rev-vdW-DF2//r2SCAN+rVV10 run on HF/GaAs(110) (4.4 molecules nm⁻² adsorbed on the clean surface), removal of one surface atom as AsF3(g), simulation cell with a 1.35 nm² cross-section parallel to the surface (remark: not checked against measurements; an upper bound) finished: energy of removal at the most favourable site found, using surface ligands where any are needed = 3.83 eV
r2SCAN+rVV10 run on H-covered diamond(100) at 15.8 H atoms/nm², starting from the clean (2×1) symmetric-dimer surface, removal of one surface atom as CH(g), simulation cell with a 1.01 nm² cross-section parallel to the surface (remark: not checked against measurements; an upper bound; r2SCAN+rVV10's magnetism here may be an artefact) finished: energy of removal at the most favourable site found, using surface ligands where any are needed = 10.75 eV
r2SCAN+rVV10 run on Si(100)(2×1)-Cl (one Cl atop each dimer atom) with 1.7 F per nm² substituted for Cl, removal of one surface atom as SiF(g), simulation cell with a 1.18 nm² cross-section parallel to the surface (remark: not checked against measurements; an upper bound) finished: energy of removal at the most favourable site found, using surface ligands where any are needed = 6.18 eV
rev-vdW-DF2//r2SCAN+rVV10 run on initially bare Si0.5Ge0.5(100), with buckled dimers (p(2×2)), after adsorbing 1.6 Br per nm², removal of one surface atom as SiBr(g), simulation cell with a 1.23 nm² cross-section parallel to the surface (remark: not checked against measurements; an upper bound; one random arrangement of the alloy) finished: energy of removal at the most favourable site found, using surface ligands where any are needed = 4.52 eV
RPBE//r2SCAN+rVV10 run on initially bare NiAl(110), after adsorbing 4.3 S per nm², removal of one surface atom as Ni(g), 0.92 nm² cell (remark: not checked against measurements; an upper bound) finished: energy of removal at the most favourable site found, using surface ligands where any are needed = 4.93 eV
rev-vdW-DF2//r2SCAN+rVV10 run on initially clean RuAl(110) after adsorption of 1.0 N atoms per nm², removal of one surface atom as Ru(g), simulation cell with a 1.00 nm² cross-section parallel to the surface (remark: not checked against measurements; an upper bound; r2SCAN+rVV10's magnetism here may be an artefact) finished: energy of removal at the most favourable site found, using surface ligands where any are needed = 8.52 eV
RPBE//r2SCAN+rVV10 run on clean Al(100) surface after uptake of 25.1 F atoms/nm², removal of one surface atom as AlF(g), simulation cell with a 1.27 nm² cross-section parallel to the surface (remark: not checked against measurements; a rebuilt layer, which a real surface needn't reach; an upper bound) finished: energy of removal at the most favourable site found, using surface ligands where any are needed = 3.35 eV
HSE06//r2SCAN+rVV10 run on initially bare Ge(100), with buckled dimers (p(2×2)), after adsorbing 6.3 Br per nm², removal of one surface atom as GeBr(g), 1.28 nm² cell (remark: not checked against measurements; an upper bound) finished: energy of removal at the most favourable site found, using surface ligands where any are needed = 4.51 eV
RPBE//r2SCAN+rVV10 run on hydroxyl-covered (111) facet of bixbyite-structured In2O3 carrying 3.4 bridged OH groups per square nanometer, after taking up 4.5 HF per square nanometer, removal of one surface atom as InF3(g), simulation cell with a 1.78 nm² cross-section parallel to the surface (remark: not checked against measurements; a rebuilt layer, which a real surface needn't reach; an upper bound) finished: energy of removal at the most favourable site found, using surface ligands where any are needed = 3.21 eV
r2SCAN+rVV10 run on β-Si3N4(0001) with 6.0 NH2 and 6.0 NH per nm², after F-for-NH2 exchange at 6.0 per nm², removal of one surface atom as SiF4(g), simulation cell with a 1.50 nm² cross-section parallel to the surface (remark: not checked against measurements; an upper bound) finished: energy of removal at the most favourable site found, using surface ligands where any are needed = 8.90 eV
RPBE//r2SCAN+rVV10 run on initially bare AlN(10-10), after replacing 1.1 N per nm² by 3 Cl each, removal of one surface atom as AlCl3(g), simulation cell with a 0.93 nm² cross-section parallel to the surface (remark: not checked against measurements; an upper bound) finished: energy of removal at the most favourable site found, using surface ligands where any are needed = 5.38 eV
RPBE//r2SCAN+rVV10 run on clean Pt(110) surface after uptake of 6.9 Cl atoms/nm², removal of one surface atom as PtCl2(g), simulation cell with a 0.87 nm² cross-section parallel to the surface (remark: not checked against measurements; an upper bound) finished: energy of removal at the most favourable site found, using surface ligands where any are needed = 1.90 eV
RPBE//r2SCAN+rVV10 run on initially bare cubic TaN(100), after adsorbing 2.6 Cl per nm², removal of one surface atom as TaCl(g), 0.77 nm² cell (remark: not checked against measurements; an upper bound; the starting surface has a lower form) finished: energy of removal at the most favourable site found, using surface ligands where any are needed = 7.09 eV
r2SCAN+rVV10 run on O-substituted TiN(100) (11.2 N per nm² replaced, starting from the bare surface), removal of one surface atom as Ti(g), simulation cell with a 0.71 nm² cross-section parallel to the surface (remark: not checked against measurements; an upper bound; r2SCAN+rVV10's magnetism here may be an artefact; the slab may be too thin) finished: energy of removal at the most favourable site found, using surface ligands where any are needed = 4.92 eV
RPBE//r2SCAN+rVV10 run on clean Cu(111) surface after uptake of 27.3 F atoms/nm², removal of one surface atom as CuF2(g), simulation cell with a 0.66 nm² cross-section parallel to the surface (remark: not checked against measurements; a rebuilt layer, which a real surface needn't reach; an upper bound) finished: energy of removal at the most favourable site found, using surface ligands where any are needed = 1.65 eV
rev-vdW-DF2//r2SCAN+rVV10 run on clean Ag(100) surface after uptake of 12.0 Br atoms/nm², removal of one surface atom as Ag(g), simulation cell with a 1.33 nm² cross-section parallel to the surface (remark: not checked against measurements; a rebuilt layer, which a real surface needn't reach; an upper bound) finished: energy of removal at the most favourable site found, using surface ligands where any are needed = 2.61 eV
r2SCAN+rVV10 run on fluorine-terminated MgO(111) slab with 13.1 bridging F per nm², modified by substituting 2 F for each of 4.4 O atoms per nm², removal of one surface atom as MgF2(g), simulation cell with a 0.92 nm² cross-section parallel to the surface (remark: not checked against measurements; a rebuilt layer, which a real surface needn't reach; an upper bound) finished: energy of removal at the most favourable site found, using surface ligands where any are needed = 4.76 eV
r2SCAN+rVV10 run on restructured surface of fluorine-containing amorphous HfO2 following uptake of 3.3 HF per nm², removal of one surface atom as HfF4(g), simulation cell with a 1.20 nm² cross-section parallel to the surface (remark: not checked against measurements; a rebuilt layer, which a real surface needn't reach; an upper bound; one patch of a glass that a learned potential made) finished: energy of removal at the most favourable site found, using surface ligands where any are needed = 4.23 eV
r2SCAN+rVV10 run on initially bare α-Al2O3(0001), after adsorbing 10.2 HBr per nm², removal of one surface atom as H2O(g), 1.37 nm² cell (remark: not checked against measurements; a rebuilt layer, which a real surface needn't reach; an upper bound) finished: energy of removal at the most favourable site found, using surface ligands where any are needed = 0.90 eV
rev-vdW-DF2//r2SCAN+rVV10 run on silanol-terminated alpha-quartz SiO2 (0001) surface (9.7 geminal OH/nm²) after a HCl uptake of 4.2 molecules/nm², removal of one surface atom as H2O(g), simulation cell with a 1.44 nm² cross-section parallel to the surface (remark: not checked against measurements; an upper bound) finished: energy of removal at the most favourable site found, using surface ligands where any are needed = 0.95 eV
RPBE//r2SCAN+rVV10 run on rearranged form of fluorinated rutile TiO2(110), with terminal F and bridging F, after replacing 0.9 O per nm² by 2 F each, removal of one surface atom as TiF4(g), simulation cell with a 1.15 nm² cross-section parallel to the surface (remark: not checked against measurements; an upper bound; sensitive to the slab's thickness) finished: energy of removal at the most favourable site found, using surface ligands where any are needed = 0.67 eV
r2SCAN+rVV10 run on fluorinated w-ZnO(0001) (5.6 bridging F nm⁻²) after O → 2 F substitution at 3.7 O sites nm⁻², removal of one surface atom as ZnF2(g), simulation cell with a 1.08 nm² cross-section parallel to the surface (remark: not checked against measurements; an upper bound; the polar slab has an unscreened field) finished: energy of removal at the most favourable site found, using surface ligands where any are needed = 3.90 eV
RPBE//r2SCAN+rVV10 run on structurally rearranged OH-functionalized amorphous InGaZnO4 that has adsorbed 0.9 HF molecules per square nanometer, removal of one surface atom as H2O(g), simulation cell with a 1.16 nm² cross-section parallel to the surface (remark: not checked against measurements; an upper bound; one patch of a glass that a learned potential made) finished: energy of removal at the most favourable site found, using surface ligands where any are needed = 1.00 eV
r2SCAN+rVV10 run on Ru(0001), with a quarter layer of O in hcp hollows (2×2), after adsorbing 15.9 F per nm², removal of one surface atom as RuO2F2(g), 1.01 nm² cell (remark: not checked against measurements; a rebuilt layer, which a real surface needn't reach; an upper bound) finished: energy of removal at the most favourable site found, using surface ligands where any are needed = 3.78 eV